Simulation summary

We ran HSEsol on Ti2Ta2N3 in I4/mmm and found that its calculated bandgap is 0.00 eV.
When Ti (titanium) in Pm-3n is calculated with PBEsol, the density of states within about 0.2 eV of the Fermi energy is 2.416 states/eV per atom, the spin polarization around the Fermi energy is -13.58 % and the maximum spin magnetic moment on a single atom is 0.289 μB.
In the lab, WSe2 (P63/mmc) shows a band gap of 1.22 eV (indirect). When 3R-WSe2 in R3m is calculated with DD-r²SCANH+SOC, the calculated bandgap is 1.39 eV.
When AgInZrSe3 in P2_1/m is calculated with r²SCAN+rVV10, the V/N is 24.9 A^3/atom.
We ran v2-sregTM on ZrPtS3Te in P3m1 and found that its calculated bandgap is 0.19 eV.
We ran PBEsol on InBSb2 in P-4m2 (+1% uniaxial strain along [100]) and found that its density of states within about 0.2 eV of the Fermi energy is 0.147 states/eV per atom, its strain energy is 0.352 meV per atom and its uniaxial tensile stress (negative in compression) is 0.469 GPa.
We ran SevenNet-l3i5 (machine-learned potential) on TaNbMo2 in F-43m and found that its V/N is 16.9 A^3/atom.
When Ga4AlBN2As4 in Cm is calculated with r²SCAN+D3(BJ)-ATM, the calculated bandgap is 0.00 eV.
We ran PBEsol on HSE06 bands with spin–orbit coupling on GaB2N2P in I-4m2 (-1.5% biaxial strain in the (110) plane) and found that its mean mobility of electrons over crystal directions at 300 K is 289.1 cm2/V·s, its 300 K electron mobility averaged within the strain plane is 228.4 cm2/V·s, its μe at 300 K (⊥ strained plane) is 410.7 cm2/V·s, its hole mobility μh at 300 K (averaged over directions) is 288.1 cm2/V·s, its average μh in the strain plane at 300 K is 246.8 cm2/V·s and its 300 K hole mobility in the direction normal to the strained plane is 370.7 cm2/V·s.
We ran EAM (force field) on TaW4 in R-3m (+2% biaxial strain in the (11-20) plane, other dimensions held) (remark: without LO-TO splitting) and found that its maximum zone-center phonon frequency (no LO-TO splitting) is 189 1/cm.
When ScCdGaAl in Pmmm (on the lattice of ScZnGaAl) is calculated with SevenNet-l3i5 (machine-learned potential) (remark: without LO-TO splitting), the maximum zone-center phonon frequency (no LO-TO splitting) is 295 1/cm.
We ran HSE06 on AlFeO3 in Amm2 (remark: not the ground state; doubtful) and found that its formation enthalpy is -2.31 eV atom⁻¹.